Computed values

Calculations on the gas-phase reaction HCl + Si(OSiH3)3 → H + SiCl(OSiH3)3 (second reactant: a molecular model of an E′ centre, which is a threefold Si with an unpaired electron; surface modeled: silica) with ωB97M-V//ωB97X-D3(BJ) (remark: not checked against measurements) yield a H(products) − H(reactants) at 298 K of -77.9 kJ/mol, a ΔG_rxn (100 °C, 1 bar) of -59.8 kJ/mol, a ΔG_rxn (200 °C, 1 bar) of -55.4 kJ/mol, a ΔG_rxn (300 °C, 1 bar) of -51.2 kJ/mol and a ΔG_rxn (400 °C, 1 bar) of -47.2 kJ/mol.